First-principles data

Co$_2$Mg$_3$Y$_4$ in P2/m, -0.75% axial strain in the [100] direction by r²SCAN => maximum first-shell Y–neighbour separation r$_{max}$ 2.910 Å, ⟨ε$_⊥$⟩ 0.293 %
O$_4$S$_3$Y$_4$ in Amm2, at a pressure of 1.5 GPa by HSE => maximum first-shell Y–neighbour separation r$_{max}$ 2.286 Å, relative volume variation -1.441 %
Ag$_4$Pt$_4$ScY$_3$ in Cm, +1.2% axial strain in the [100] direction by r²SCAN => maximum first-shell Y–neighbour separation r$_{max}$ 3.266 Å, ⟨ε$_⊥$⟩ -0.500 %
X2-Y2SiO5 in C2/c, -2% biaxial strain in the (001) plane by r²SCAN => maximum first-shell Y–neighbour separation r$_{max}$ 2.614 Å, relative change in the (001) interplanar spacing 0.995 %
GaO$_6$Y$_3$ in Cmc2$_1$, +0.8% axial strain in the [100] direction by HSE => maximum first-shell Y–neighbour separation r$_{max}$ 2.549 Å, ⟨ε$_⊥$⟩ -0.182 %
Lu$_2$O$_7$TaY in Cmcm, (001) biaxial strain, ε = +2.25% by HSE => maximum first-shell Y–neighbour separation r$_{max}$ 2.667 Å, relative change in the (001) interplanar spacing -1.205 %
InNa$_4$S$_8$ScY$_2$ in C2/m, (100) biaxial strain, ε = +3% by r²SCAN => maximum first-shell Y–neighbour separation r$_{max}$ 2.775 Å, relative change in the (100) interplanar spacing -1.485 %
La$_7$O$_{12}$Y in Pm, at a pressure of 3 GPa by r²SCAN => maximum first-shell Y–neighbour separation r$_{max}$ 2.637 Å, relative volume variation -2.486 %
YCo in Cmcm, -3% uniaxial strain along [100] by r²SCAN => maximum first-shell Y–neighbour separation r$_{max}$ 3.160 Å, ⟨ε$_⊥$⟩ 1.223 %
AuOSY in Cmme, (001) biaxial strain, ε = +2% by HSE => maximum first-shell Y–neighbour separation r$_{max}$ 2.267 Å, relative change in the (001) interplanar spacing -1.969 %
Y5Ge2O12 in C2/m, -2.4% uniaxial strain along [100] by r²SCAN => maximum first-shell Y–neighbour separation r$_{max}$ 2.381 Å, ⟨ε$_⊥$⟩ 0.828 %
PtY$_2$ in Pnma, (100) biaxial strain, ε = +1% by r²SCAN => maximum first-shell Y–neighbour separation r$_{max}$ 3.055 Å, relative change in the (100) interplanar spacing -1.021 %
NbO$_6$Pb$_2$Y in C2/m, (001) biaxial strain, ε = +1.6% by HSE => maximum first-shell Y–neighbour separation r$_{max}$ 2.264 Å, relative change in the (001) interplanar spacing -1.823 %
perovskite CrO$_3$Y, +0.8% axial strain in the [100] direction by r²SCAN (remark: not the ground state) => maximum first-shell Y–neighbour separation r$_{max}$ 2.648 Å, ⟨ε$_⊥$⟩ -0.268 %